Ag_Si in orthorhombic disilicon dinitride oxide (Si2ON2) (No. 36) was studied in r2SCAN with HSE06 band edges (remark: such peaks were too low in GaN), where its luminescence peak if a centre of charge -1 captures an electron radiatively equals 2.97 eV. Within r2SCAN with HSE06 band edges, N_i in sphalerite zinc monoselenide (remark: a lower state may be missing; such peaks were too low in GaN) is found to have a luminescence peak if a centre of charge +1 captures an electron radiatively of 1.30 eV. Within r2SCAN with HSE06 band edges, W_i in zinc blende cadmium monosulfide (No. 216) (remark: a lower state may be missing; an unsure finite-size correction; such peaks were too low in GaN) is found to have a luminescence peak if a centre of charge +4 captures an electron radiatively of 0.81 eV. Pd on Al's site in alpha-Al2O3 (R-3c) was studied in r2SCAN with HSE06 band edges (remark: such peaks were too low in GaN), where its luminescence peak if a centre of charge 0 captures an electron radiatively equals 2.92 eV. Interstitial B in HfZrO4 (P21) (an ordered alloy) was studied in r2SCAN with HSE06 band edges (remark: a lower state may be missing; such peaks were too low in GaN), where its luminescence band maximum for radiative capture of a hole by the defect with charge +1 equals 2.36 eV. Si_O in c-diindium trioxide was studied in r2SCAN with HSE06 band edges (remark: an unsure finite-size correction; such peaks were too low in GaN), where its luminescence band maximum for radiative capture of a hole by the defect with charge +4 equals 0.64 eV. Li_Mg in magnesium aluminium oxide spinel (No. 227) was studied in r2SCAN with HSE06 band edges + a polaron self-interaction correction (remark: such peaks were too low in GaN; this method missed its lab check on levels), where its luminescence peak if a centre of charge 0 captures an electron radiatively equals 3.84 eV. Within r2SCAN with HSE06 band edges + a polaron self-interaction correction, Li on Hf's site in monoclinic HfO2 (P21/c) (remark: a charge may not be stable; such peaks were too low in GaN) is found to have a luminescence peak if a centre of charge -2 captures an electron radiatively of 2.87 eV. Within r2SCAN+rVV10 with HSE06 band edges, C_S in 2H-moly disulfide (No. 194) (remark: such peaks were too low in GaN) is found to have a luminescence peak if a centre of charge 0 captures an electron radiatively of 0.67 eV. Within r2SCAN with HSE06 band edges + a polaron self-interaction correction, Y_Si in zircon (ZrSiO4) (remark: such peaks were too low in GaN; this method missed its lab check on levels) is found to have a luminescence peak if a centre of charge 0 captures an electron radiatively of 2.99 eV. Within r2SCAN with HSE06 band edges, Ti_i in ferroelectric orthorhombic zirconium(IV) oxide (remark: a lower state may be missing; such peaks were too low in GaN) is found to have a luminescence band maximum for radiative capture of a hole by the defect with charge +3 of 1.55 eV. Zn on Al's site in α-AlF3 (R-3c) was studied in r2SCAN with HSE06 band edges + a polaron self-interaction correction (remark: such peaks were too low in GaN; this method missed its lab check on levels), where its luminescence peak if a centre of charge 0 captures an electron radiatively equals 4.81 eV. Mo_i in zinc blende aluminium arsenide was studied in r2SCAN with HSE06 band edges (remark: a lower state may be missing; such peaks were too low in GaN), where its luminescence peak if a centre of charge +1 captures an electron radiatively equals 0.88 eV. In_W in 2H-tungsten(IV) sulfide (No. 194) was studied in r2SCAN+rVV10 with HSE06 band edges (remark: such peaks were too low in GaN; this method missed its lab check on levels), where its luminescence peak if a centre of charge 0 captures an electron radiatively equals 1.07 eV. Interstitial Fe in 4H-SiC (P63mc) was studied in r2SCAN with HSE06 band edges (remark: a lower state may be missing; such peaks were too low in GaN), where its luminescence band maximum for radiative capture of a hole by the defect with charge 0 equals 1.23 eV. Se_O in rock salt magnesium monoxide was studied in r2SCAN with HSE06 band edges (remark: such peaks were too low in GaN), where its luminescence peak if a centre of charge +1 captures an electron radiatively equals 4.39 eV. Pb on Ti's site in rutile TiO2 (P42/mnm) was studied in r2SCAN with HSE06 band edges (remark: such peaks were too low in GaN), where its luminescence band maximum for radiative capture of a hole by the defect with charge -2 equals 1.75 eV. Within r2SCAN+rVV10 with HSE06 band edges, P_i in hexagonal boron nitride (remark: a lower state may be missing; such peaks were too low in GaN) is found to have a luminescence band maximum for radiative capture of a hole by the defect with charge -1 of 2.21 eV. Ga on Ge's site in rutile GeO2 (P42/mnm) was studied in r2SCAN with HSE06 band edges + a polaron self-interaction correction (remark: such peaks were too low in GaN; this method missed its lab check on levels), where its luminescence peak if a centre of charge 0 captures an electron radiatively equals 2.07 eV. Within r2SCAN with HSE06 band edges + a polaron self-interaction correction, B_i in zeta-diniobium pentoxide (remark: a lower state may be missing; such peaks were too low in GaN) is found to have a luminescence band maximum for radiative capture of a hole by the defect with charge +2 of 2.64 eV. Interstitial Fe in zinc-blende AlP (F-43m) was studied in r2SCAN with HSE06 band edges (remark: a lower state may be missing; such peaks were too low in GaN), where its luminescence peak if a centre of charge +2 captures an electron radiatively equals 1.47 eV. Within r2SCAN with HSE06 band edges, In_B in monoclinic Al7BN8 (No. 8) (ordered phase of the alloy) (remark: the carriers may be the host's own; a charge may not be stable; such peaks were too low in GaN) is found to have a luminescence band maximum for radiative capture of a hole by the defect with charge -2 of 2.59 eV. Within r2SCAN with HSE06 band edges, Ti on Ga's site in zinc-blende GaP (F-43m) (remark: such peaks were too low in GaN; this method missed its lab check on levels) is found to have a luminescence peak if a centre of charge +1 captures an electron radiatively of 1.30 eV. Within r2SCAN+rVV10 with HSE06 band edges, Ru_Mo in 2H-molybdenum(IV) selenide (No. 194) (remark: such peaks were too low in GaN) is found to have a luminescence peak if a centre of charge +1 captures an electron radiatively of 0.63 eV.